amorphous Y2O3, reaction Y-O + H2 → Y-H + H-O of one molecule with one Y-O bond, at one 2.29 Å bond picked for a low transition state, with the attacked Y bonded to 6 O, and the leaving O to 3 Y at angles of 104° and 151° to the bond | r2SCAN+rVV10 (remark: barely checked against measurements; a learned potential made the glass; probably about 0.2 eV too low, to judge by coupled cluster on molecules; the search is unsure in glasses with a metal; the attacked bond doesn't fully break) | transition-state energy (relative to the free gas and the empty glass): 0.26 eV
Rh (Fm-3m), kink in the step along [1-10] on the (110) surface, unreconstructed, from the vicinal (15 17 -3) surface with kinks 8.0 Å apart and terraces 10.1 Å wide | PBEsol (remark: the same calculation in r2SCAN+rVV10 missed its lab check; not converged with the slab's thickness or the k-mesh) | mean distance between thermal kinks (estimated at 25 °C for independent kinks): 9600 nm | mean distance between thermal kinks (estimated at 200 °C for independent kinks): 150 nm | mean distance between thermal kinks (estimated at 400 °C for independent kinks): 19 nm
Si, N(Si)–Al(Si) pair, charge -1, Cs symmetry, local vibrational mode: the 2nd highest of 2 | r²SCAN | isotope shift of the harmonic wavenumber (¹⁵N in place of ¹⁴N at the defect's N): -16.0 cm-1
a-HfO2 on a-In2O3, O vacancy with added F (charge +1; 2.3 Å into the amorphous HfO2 from the interface; nearest its centre are F at 0.0 Å, In at 2.2 Å and Hf at 2.3 Å) in a stack | PBEsol on HSE06 geometries (remark: atoms' shifts narrowly missed their lab check; one small model of the interface) | initial-state In 3d binding-energy shift caused by the defect (one atom 2.2 Å from the defect's centre): 0.41 eV | initial-state Hf 4f binding-energy shift caused by the defect (mean over 2 atoms 2.3 Å from the defect's centre): 0.30 eV | initial-state O 1s binding-energy shift caused by the defect (one atom 2.6 Å from the defect's centre): 0.48 eV | initial-state O 1s binding-energy shift caused by the defect (mean over 3 atoms 2.7 Å from the defect's centre): 0.11 eV | initial-state O 1s binding-energy shift caused by the defect (one atom 2.8 Å from the defect's centre, the lower in value of 2 sorts there): 0.07 eV | initial-state O 1s binding-energy shift caused by the defect (one atom 2.8 Å from the defect's centre, the higher in value of 2 sorts there): 0.22 eV
alpha-quartz SiO2 (P3221), N on O's site next to S on O's site, charge 0, spin 1/2, about C1 symmetry, nucleus: O with 2 Si at 1.61 to 1.62 Å, 3.12 Å from the atom with the most spin | HSE06 | isotropic ¹⁷O hyperfine coupling a: -2.88 MHz | axial ¹⁷O hyperfine coupling b (A∥ = a + 2b): -1.13 MHz | quadrupole coupling eQVzz/h of ¹⁷O: -5.47 MHz | field-gradient asymmetry η: 0.24 | net spin on the atom (in its Voronoi cell): 0.007 electrons | net p spin on the atom (in its PAW sphere): 0.004 electrons
Ir(acac)(CO)2 on Ir(211) pre-covered with 4.4 Al atoms per nm², 1.82 nm² cell, acac: acetylacetonate | rev-vdW-DF2 (remark: an adsorbed state may be short-lived) | longest C-C bond length within the adsorbate: 1.50 Å | Ir-O bond length within the adsorbate: 2.34 Å | longest C-O bond length within the adsorbate: 1.30 Å | longest Ir-C bond length within the adsorbate: 1.90 Å
aqueous conversion of [Ce(H2NSO3)(H2O)8]²⁺ (tricapped trigonal prismatic, doublet, ligand bound by 1 sulfuryl O) to [Ce(H2NSO3)(H2O)7]²⁺ (dodecahedral, doublet, ligand bound by 1 sulfuryl O), balanced by liquid water; ligand, in any protonation state: sulfamate | PBE0-D3(BJ)/SMD//B3LYP-D4 with no outer waters (remark: not checked against measurements) | standard Gibbs energy change at 25 °C: -3.8 kJ/mol
reaction N2H4* + F* → NH2NH* + HF* on Mo(321) precovered with 10.8 F per nm², simulation cell of 1.11 nm² in the surface plane | RPBE//rev-vdW-DF2 | reverse activation barrier from the separately adsorbed products: 0.75 eV
pristine CoSi2(111) slab with Si-Co-Si trilayer termination after N adsorption at 16.4 per nm², lateral cell area of 1.10 nm² | r2SCAN+rVV10 (remark: a rebuilt layer, which a real surface needn't reach; r2SCAN+rVV10's magnetism here may be an artefact) | mean Bader charge before the modification (surface Co bonded to 1 N of the added atoms): -1.02 e | mean Bader charge after the modification (surface Co bonded to 1 N of the added atoms): -0.43 e | mean length of the intact back bonds to Si before the modification (surface Co bonded to 1 N of the added atoms): 2.298 Å | mean length of the intact back bonds to Si after the modification (surface Co bonded to 1 N of the added atoms): 2.291 Å
amorphous Ga2O3, O atom (bonded to 3 Ga; 3.17 Å from the defect) at an O vacancy (charge 0; the missing O was bonded to 3 Ga; nearest metals Ga at 1.4 Å, Ga at 1.7 Å, Ga at 2.5 Å, Ga at 3.3 Å and Ga at 3.4 Å) | HSE06 on r2SCAN geometries (remark: such values missed their lab check; a learned potential made the glass) | quadrupole coupling C_Q of ¹⁷O: 5.76 MHz
gas-phase dissociative electron attachment e⁻ + SeMe(OSiMe3) → Se(OSiMe3)⁻ + CH3 | CCSD(T)//ωB97X-D3(BJ) (remark: not checked against measurements) | thermochemical threshold energy at 0 K: 0.48 eV
chd adsorbed on Ru(0001) precovered with 1.3 dmpd per nm², 1.59 nm² cell, chd: 1,3-cyclohexadiene, dmpd: 2,4-dimethylpentadienyl | optB88-vdW//rev-vdW-DF2 (remark: the same calculation in rev-vdW-DF2 missed its lab check on clean surfaces) | adsorption energy (negative if bound): -2.02 eV